Simulation summary

## bcc-Mo Σ19 (116)[1-10] symmetric tilt grain boundary containing O, interstitial site, solute coverage 3.27 atoms/nm²
PBEsol + Landauer transport results
remark: the same calculation in r2SCAN missed its lab check on pure metals' clean boundaries; may not be converged
excess specific resistance relative to the clean boundary: 0.187 fΩ m²
areal resistance: 1.01 fΩ m²
mean electron reflection probability: 56.2 %
Landauer G/A: 0.5582 ×10¹⁵ S/m²

## Ru-doped Σ5 (210)[001] symmetric tilt grain boundary in fcc Cu, sitting substitutionally on Cu positions, solute excess counted as 3.5 solute atoms per nm²
LDA + Landauer transport results
remark: the same calculation in r2SCAN missed its lab check on pure metals' clean boundaries; what a magnetic solute adds depends strongly on the functional; the functionals differ on the solute's moment; may not be converged; its magnetic state is unsure
excess specific resistance relative to the clean boundary: 0.399 fΩ m²
areal resistance: 0.535 fΩ m²
mean electron reflection probability: 38.3 %
Landauer G/A: 0.7156 ×10¹⁵ S/m²

## interstitial S at the asymmetric 70° grain boundary (10 -6 -4 1)/(8 -6 -2 -9) in hcp Ru, site ranked 3 of 76 from the most stable by a learned potential, 0.99 solute atoms per nm²
r2SCAN + Landauer transport results
remark: this method missed its lab check on pure metals' clean boundaries
excess specific resistance relative to the clean boundary: 0.023 fΩ m²
areal resistance: 0.782 fΩ m²
mean electron reflectance with the (10 -6 -4 1) grain as the incident side: 52.4 %
mean electron reflectance with the (8 -6 -2 -9) grain as the incident side: 58.1 %
Landauer G/A: 0.7061 ×10¹⁵ S/m²